Computed values

According to r²SCAN, the 3d core orbital of molybdenum in Bi$_{2}$MoO$_{6}$ (Pca2$_{1}$) (reference: molybdenum, in space group 229) has a BE relative to the VBM of 230.19 eV, a core-level binding energy shift of 2.29 eV, an initial-state contribution to the binding energy shift of 0.91 eV and a final-state relaxation component of ΔBE of 1.38 eV.